Calculated properties

Calculations on Ge<sub>2</sub>Si (No. 225) with GFN1-xTB (tight binding) yield a volume of 20 Å³ per atom.